We ran r2SCAN meta-GGA on the (010) surface plane of cesium barium oxide (Cs₂Ba₂O₃) (P2₁/c) and found that its surface energy is 0.33 J/m2.

We ran r2SCAN meta-GGA on the (101̄) surface plane of erbium nickel oxide (ErNiO₃) (Pnma) and found that its surface energy is 1.68 J/m2.

When the (10-17) surface of BiAl(BO3)2 (R-3) is calculated with r2SCAN meta-GGA, the surface energy is 0.75 J/m2.

When the (210) surface plane of cadmium zinc telluride (Cd₇ZnTe₈) (F4̄3m) is calculated with r2SCAN+rVV10, the surface energy is 0.57 J/m2.

When the (111) surface plane of MnP-type NiSi (Pnma) (no spin) is calculated with r2SCAN meta-GGA, the surface energy is 1.81 J/m2.

We ran r2SCAN meta-GGA on the (210) surface of TlAsO2 (Pbcm) and found that its surface energy is 0.19 J/m2.

We ran r2SCAN meta-GGA on the (101) surface plane of Sc₂Pt intermetallic (Pnma) and found that its surface energy is 1.48 J/m2.

When the (20-21) surface of MnOs3 (P63/mmc) is calculated with r2SCAN meta-GGA, the surface energy is 3.06 J/m2.